First-principles data

AlOs (Pm-3m), rhodium diffusion by exchange with a vacancy, on Os's site, paired with a vacancy of Os, rich limits set by the pure elements or spontaneous vacancies, ignoring other compounds
functional: optB86b-vdW on r²SCAN geometries
remark: the same calculation in r2SCAN missed its lab check; diffusion in real samples may be far faster
activation energy of diffusion with equilibrium vacancies (Os-rich): 4.15 eV
activation energy of diffusion with equilibrium vacancies (Al-rich): 3.41 eV

AlH(CH3)2 adsorbed on Al-terminated θ-CuAl2(001) precovered with 2.2 hfac per nm², 1.83 nm² cell, hfac: hexafluoroacetylacetonate
functional: rev-vdW-DF2
remark: this method missed its lab check on clean surfaces; the layer rearranges into a lower form than its reference; the search may have missed a lower arrangement of the layer
adsorption energy (negative if bound): -1.45 eV

calcium- and titanium-codoped wurtzite Al0.67Sc0.33N, with 8.33% and 8.33% of cation sites occupied, respectively, stress-free, one quasi-random Al24Sc16Ti4Ca4N48 cell, single domain
functional: LDA
remark: not checked against measurements
piezoelectric constant e31: -0.84 C/m²
piezoelectric constant e15: -0.18 C/m²
piezoelectric constant e31,f of a clamped film: -6.32 C/m²

reaction 3 Ni(CH2CHCH2)2(g) + AlCl3(g) + 9/2 H2(g) → Ni3Al(s) + 6 CH3CHCH2(g) + 3 HCl(g)
functional: ωB97M(2) with measured sublimation enthalpies and rev-vdW-DF2's formation energy of the solid
remark: the same calculation in ωB97M-V missed its lab check
reaction enthalpy at 298 K: -0.13 eV

monoclinic hafnia, manganese replacing hafnium, charge -2, 5 unpaired electrons, no free-carrier scattering, 1e20 defects/cm³, averaged over directions
functional: r²SCAN + T-matrix and Boltzmann transport
remark: this method missed its lab check on dopants that give free carriers; the defect's scattering is probably a little low; leaves out scattering by the defect's spin or reorientation; the host's anharmonic force constants fit less well than usual
lattice thermal conductivity at 300 K (free paths limited by boundaries to 20 nm): 4.90 W/(m K)
lattice thermal conductivity at 300 K (free paths limited by boundaries to 100 nm): 7.42 W/(m K)
lattice thermal conductivity at 300 K (free paths limited by boundaries to 1000 nm): 10.2 W/(m K)

ordered Ga0.875Al0.125As (F-43m), lanthanum replacing gallium, an ordered alloy, on the 4a site with 4 As neighbours at a mean 2.46 Å, with the pure elements as reservoirs
functional: r²SCAN with HSE06 band edges
remark: not converged with the cell's size; not checked against measurements
formation energy with Fermi level in mid gap: 0.21 eV
most stable charge with Fermi level in mid gap: 0.00 e

cadmium telluride (F-43m), in shear on (110) along [1-10], other stresses relaxed
functional: r2SCAN
remark: past the first instability in r2SCAN
stiffness of the softest long-wavelength acoustic wave (at 49% shear strain): 0.8 GPa
stiffness of the softest long-wavelength acoustic wave (at 56% shear strain): -10.6 GPa

polar orthorhombic (Pca21) HfO2 with La on 6.25% of the cation sites and Ta on 6.25% of the cation sites, clamped to the polar phase's (001) plane at -2% biaxial strain, in its own lowest orientation, one quasi-random Hf28La2Ta2O64 cell
functional: LDA
remark: not checked against measurements
energy relative to the polar Pca21 film: -23.6 meV per formula unit

the reaction CH3OH* → CH3O* + H* on Mo(321) precovered with 3.6 N(CH3)2 per nm², 1.11 nm² cell
functional: r²SCAN+rVV10//rev-vdW-DF2
remark: the same calculation in rev-vdW-DF2 missed its lab check on clean surfaces' barriers; any barrier to entering the layer is left out
energy of the transition state relative to the gas-phase reactant: -0.31 eV

near-interfacial O_i defect in an a-Al2O3/a-In3GaZn2O8 stack, 0.3 Å into the amorphous Al2O3 from interface 1, bonded to 3 Al at charge 0, bonded to 3 Al + 1 In at charge -2
functional: HSE06
remark: one site in one model; a metastable level; the defect moves or rebonds away from this site; its depth differs with its charge; this method missed its lab check; includes rebonding
mass-weighted displacement ΔQ between the charge states (-1/-2): 17.0 amu^½ Å

the gas-phase protolysis Pt(NH2)2F4 + NH3 → Pt(NH2)3F3 + HF
functional: PBE0-D3(BJ)//ωB97X-D3(BJ)
remark: the same calculation in ωB97M-V missed its lab check on transition metals' reaction enthalpies; spin-contaminated; a species has a lower, rearranged form
reaction enthalpy at 298 K: -50.8 kJ/mol

the reaction MoO2Br2* → MoO2Br* + Br* on Si-terminated Mo3Si(110) precovered with 17.7 Mo per nm², 1.35 nm² cell
functional: harmonic transition-state theory on r²SCAN+rVV10//rev-vdW-DF2
remark: the same calculation in rev-vdW-DF2 missed its lab check on clean surfaces' barriers; may be too fast, as any rise to the separated fragments isn't counted
log10 of the reaction probability per collision from the gas (300 °C): 0.0

H-capped Ge(111) (H:Ge = 1:1 in the top layer) carrying 0.8 adsorbed O per nm², 1.25 nm² cell
functional: RPBE//r²SCAN+rVV10
remark: r2SCAN+rVV10 missed its lab check on level shifts
shift of the vacuum level from the unmodified surface (against the potential deep in the slab): 0.06 eV

solid W(C14H25N2)2O2 (C14H25N2 has SMILES CC(=NC1CCCCC1)[N-]C1CCCCC1), molecular crystal, space group Pna21, 4 formula units per primitive cell, hypothetical packing copied from the Mo analogue
functional: rev-vdW-DF2
remark: this method missed its lab check on differences between like compounds; this functional's sublimation energies depend on the pseudopotentials
static sublimation energy (no vibrations): 187.5 kJ/mol
sublimation enthalpy at 298 K (estimated as the static energy minus 2RT): 182.5 kJ/mol
energy to separate the crystal into unrelaxed molecules: 207.2 kJ/mol
energy change of a free molecule on relaxing from its shape in the crystal: -19.7 kJ/mol

(100)-oriented β-ZrF4 surface, ligand transfer F* + SiCl4 → Cl* + SiFCl3, which hands Cl to a top Zr atom (originally bonded to 6 F; already with 2 Cl in place of as many F), 1.54 nm² cell
functional: r²SCAN+rVV10
remark: this method missed its lab check on barriers; includes a rearrangement after desorption
overall barrier (largest rise from any state to a later one, desorption included): 1.56 eV

fully NH-covered TiN(111), with NH on the N sites that continue the bulk lattice, N atom (in C6H18N3Zr; bonded to 2 C and Zr; accepting an H bond from N; one of 3 alike) of the adsorbed product of the step N-H* + Zr(NMe2)4 → N-Zr(NMe2)3* + HNMe2, coverage 1.08 per nm²
functional: r²SCAN ΔSCF on r²SCAN+rVV10 geometries
remark: not checked against measurements; an idealized termination; the product may have lower forms
initial-state part of the N 1s shift (relative to N bonded to 2 C and Zr in gaseous Zr(NMe2)4, after adding the adsorbate-free surface's work function): -1.00 eV

amorphous In-Ga oxide (In:Ga = 2:1), In atom (bonded to 5 O; to 6 O without the defect; 1.98 Å from the defect) at an O vacancy with one H 4.3 Å away (charge -1; as H on metal; the missing O was bonded to 2 In and 1 Ga; the metals nearest to the vacant site are In at 1.8 Å, In at 2.0 Å, In at 2.2 Å, In at 2.3 Å and In at 3.8 Å)
functional: r2SCAN
remark: such values missed their lab check, which had only other elements; a learned potential made the glass; it may ionize in a larger cell; metals trap two of the electrons, and in HSE06 such forms are almost never as stable as charge +1
quadrupole coupling C_Q of ¹¹⁵In: -159 MHz
field-gradient asymmetry η: 0.43

hexagonal lanthana (P-3m1), silicon-oxygen pair (Si_La–O_i), charge +2, spin 1/2, about Cs symmetry, nucleus: O with 4 La at 2.34 to 2.41 Å and 1 O at 2.58 Å, 2.58 Å from the atom with the most spin
functional: DD-PBE0 on HSE06 geometries
isotropic ¹⁷O hyperfine coupling a: -5.77 MHz
axial ¹⁷O hyperfine coupling b (A∥ = a + 2b): -5.82 MHz
quadrupole coupling eQVzz/h of ¹⁷O: 0.21 MHz
net spin on the atom (in its Voronoi cell): 0.032 electrons

H at an interstitial site in amorphous In-Sn-Zn oxide (In:Sn:Zn = 1:1:1 at. ratio), mean over 4 sites with 1 In + 1 Sn + 1 Zn around the hydroxyl's O
functional: HSE06
remark: a learned potential made the glass; not checked against measurements
lowest single-hop barrier (charge +1, the proton moves to another O): 0.73 eV

aluminum nitride, germanium-titanium pair (Ge_Al–Ti_Al), charge -1, spin 1/2, about Cs symmetry, nucleus: Ti with 4 N at 1.88 to 2.20 Å and 1 Ge at 2.62 Å, part of the defect and with the most spin
functional: HSE06
remark: transition-metal guests' couplings missed their lab check; much of the isotropic part may be the PAW potential's error; the orbital term is left out, and may be large
isotropic ⁴⁷Ti hyperfine coupling a: 35.4 MHz

non-crystalline In-Zn oxide of metal composition In:Zn = 1:1, In atom (bonded to 5 O; 2.91 Å from the defect) at an O vacancy (charge 0; the missing O was bonded to 1 In and 3 Zn; nearest metals In at 1.9 Å, Zn at 2.0 Å, Zn at 2.3 Å, Zn at 2.4 Å and In at 2.9 Å)
functional: LAK on r²SCAN geometries
remark: such values missed their lab check, which had only other elements; a learned potential made the glass; it may ionize in a larger cell
quadrupole coupling C_Q of ¹¹⁵In: 290 MHz

initially clean amorphous Al2O3 with 0.9 O atoms per nm² replaced by S, 1.11 nm² cell
functional: r²SCAN+rVV10
remark: from a provisional projection; one patch of a glass that a learned potential made
mean ICOHP of the intact back bonds to O before the modification (surface Al bonded to 1 S of the added atoms): -5.48 eV
mean ICOHP of the intact back bonds to O after the modification (surface Al bonded to 1 S of the added atoms): -5.47 eV

clean Co(0001), surface Co atom (bonded to 9 Co, and to O of the adsorbate; 0.1 Å above the adsorbate-free surface's top heavy atom; one of 2 alike) beside intact adsorbed tBuCOOH, coverage 1.19 per nm²
functional: r²SCAN on r²SCAN+rVV10 geometries
Bader charge of Co (ground state): 0.13 e
Bader charge of Co (with the core hole, counting its charge): 0.02 e
local spin moment of Co (ground state): 1.89 μB
local spin moment of Co (with the core hole): 0.55 μB

the reaction Ru(PhEt)(chd)* + O* → Ru(PhEt)* + cyclo[CH(O)CH2CH2CHCHCH]* on Ru(0001) precovered with 5.0 O per nm², 1.59 nm² cell, PhEt: ethylbenzene, chd: 1,3-cyclohexadiene
functional: optB88-vdW//rev-vdW-DF2
remark: the same calculation in rev-vdW-DF2 missed its lab check on clean surfaces' barriers; the barrier may be too high, as the path starts above the reactants' lowest state; the path may rise further; only an estimate, as no saddle converged
activation barrier from the separately adsorbed reactants: 2.70 eV

C diffusion along the Σ9 (221)[1-10] symmetric tilt grain boundary in fcc Ir
functional: RPBE
remark: the same calculation in r2SCAN missed its lab check
segregation energy from its most stable site in bulk Ir (negative if bound): -1.51 eV

the aqueous conversion of [NbO(C2H3O2)(OH)2(H2O)2] (distorted octahedral, singlet, ligand bound by 1 carboxyl O) to [NbO(C2H3O2)(OH)2(H2O)] (octahedral, singlet, ligand bound by 2 carboxyl O), balanced by liquid water; ligand, in any protonation state: acetate
functional: r²SCAN-D4/SMD//B3LYP-D4 with no outer waters
remark: not checked against measurements
standard Gibbs energy change at 25 °C: -0.9 kJ/mol

cubic yttria (Ia-3), germanium-silicon pair (Ge_Y–Si_Y), charge 0, on the Y site with 6 O at 2.25 to 2.33 Å and the Y site with 6 O at 2.28 Å, atom: O with 1 Si at 1.65 Å and 2 Y at 2.46 to 2.54 Å, 1.6 Å from the defect
functional: PBEsol ΔSCF on r²SCAN geometries
remark: such values missed their lab check
core-level O 1s binding-energy shift (relative to the perfect crystal): 0.33 eV

monoclinic ZrO2 (P21/c), N on O's site next to Ta on Zr's site, charge -1, spin 1/2, on the O site with 4 Zr at a mean 2.21 Å, about C1 symmetry, nucleus: O with 2 Zr at 2.07 to 2.14 Å and 1 Ta at 2.10 Å, 2.1 Å from the atom with the most spin
functional: HSE06
principal ¹⁷O hyperfine value (smallest in size): -0.05 MHz
principal ¹⁷O hyperfine value (middle in size): 3.53 MHz
principal ¹⁷O hyperfine value (largest in size): 5.35 MHz
core-polarization part of the isotropic ¹⁷O hyperfine coupling: -0.35 MHz

the gas-phase protolysis MoHCp(CO)3 + CH3OH → MoH(CH3O)(CO)3 + CpH
functional: ωB97M-V//ωB97X-D3(BJ) (ωB97X-V for some structures)
Eckart tunneling factor at the highest transition state (100 °C): 1
Eckart tunneling factor at the highest transition state (200 °C): 1
Eckart tunneling factor at the highest transition state (300 °C): 1
Eckart tunneling factor at the highest transition state (400 °C): 1

sodium chloride (Fm-3m), in tension along [111], other stresses relaxed
functional: r2SCAN
remark: past the first instability in r2SCAN
transverse strain (perpendicular to the load and to [1-10], at 37.5% tensile strain): -2.5 %
transverse strain (perpendicular to the load and to [1-10], at 40% tensile strain): -2.2 %
transverse strain (perpendicular to the load and to [1-10], at 42.5% tensile strain): -1.8 %
transverse strain (perpendicular to the load and to [1-10], at 45% tensile strain): -1.3 %
transverse strain (perpendicular to the load and to [1-10], at 47.5% tensile strain): -0.7 %
transverse strain (perpendicular to the load and to [1-10], at 50% tensile strain): -0.2 %

acid dissociation [GaF3(H2O)3] ⇌ [GaF3(OH)(H2O)]⁻ + H2O + H⁺ in aqueous solution
functional: PBE0-D3(BJ)/SMD//B3LYP-D4 with no outer waters and a literature proton hydration energy
remark: the same calculation in ωB97M-V/SMD missed its lab check; the method's mean absolute error on like measurements is 4.1 log units
pKa at 25 °C: 3.7

non-crystalline Ga-Zn oxide of metal composition Ga:Zn = 1:1, O atom (neighbours Ga at 1.85 Å (which has 4 O), Ga at 1.96 Å (5 O), Zn at 2.01 Å (4 O), Ga at 2.18 Å (5 O)), defect-free, quenched sample 5, 1 eV broadening, energy scale calibrated to ZnO's measured peak
functional: r²SCAN with half a core hole
remark: not checked against measurements; a learned potential made the glass
peak cross-section of the O K-edge absorption (1st of 2 peaks): 0.99 Mb
peak cross-section of the O K-edge absorption (2nd of 2 peaks): 1.25 Mb